Calculated properties

chalcopyrite ZnGeP<sub>2</sub> (space group I-42d), vacancy on the Zn sublattice
functional: r²SCAN with HSE06 band edges
remark: further charges may be stable
(+1/−2) CTL above the VBM: 0.45 eV
(+1/−2) CTL below the CBM: 1.44 eV

Ca3Cu2Zn2As4 (space group P-3m1), V on Zn's site
functional: r²SCAN with HSE06 band edges
(0/−1) CTL above the VBM: 0.47 eV
(0/−1) CTL below the CBM: 0.20 eV

wurtzite ZnO, complex of a Ga atom occupying a Zn lattice site and a Cu atom occupying a Zn lattice site
functional: PBE0
(+1/0) CTL above the VBM: 2.66 eV

ZnAsF<sub>5</sub> (space group C2/c), Zn self-interstitial
functional: DFT-HSE06
remark: further charges may be stable; From another starting structure this defect rearranged the whole cell, so a lower form exists, its energies are upper limits, and its levels may be wrong
(+2/0) CTL above the VBM: 3.64 eV
(+2/0) CTL below the CBM: 2.89 eV

moganite (SiO<sub>2</sub>) (space group C2/c), Al atom occupying a Si lattice site, Wyck. 8f, x/a = 0.17, y/b = 0.25, z/c = 0.15
functional: DD-RSH-CAM
remark: further charges may be stable
(0/−1) CTL above the VBM: 3.63 eV
(0/−1) CTL below the CBM: 7.25 eV

Ca3AsN (space group Pnma), interstitial N
functional: DD-RSH-CAM
remark: further charges may be stable
(+1/−1) CTL above the VBM: 0.75 eV
(+1/−1) CTL below the CBM: 1.17 eV

SrGaTaO<sub>5</sub> (space group C2/c), Ta on the Ga site
functional: r²SCAN with HSE06 band edges
remark: further charges may be stable
(+2/+1) CTL above the VBM: 4.39 eV
(+2/+1) CTL below the CBM: 0.83 eV

MgCdTe2 (space group I-42d), In on Cd's site
functional: DD-RSH-CAM
(+1/0) CTL above the VBM: 2.39 eV
(+1/0) CTL below the CBM: 0.60 eV
(0/−1) CTL above the VBM: 2.48 eV
(0/−1) CTL below the CBM: 0.50 eV